DFT results

Task: estimate the r²SCAN+rVV10 with HSE06 band edges result for NdS(100) (Fm-3m) deposited on Sr2TiO4(001) (I4/mmm) (remark: this method failed a lab check: a barrier's change between two metals on one substrate; 4f levels left out).
Answer: electron Schottky barrier -0.0325 eV and hole Schottky barrier 3.57 eV

Task: estimate the r²SCAN with hybrid band edges result for 4H-SiC covered by amorphous Ta2Ti2O9 (remark: a learned potential made the glass; this method failed a lab check: barrier for electrons).
Answer: CBO (Ta2Ti2O9 − 4H-SiC) -0.0610 eV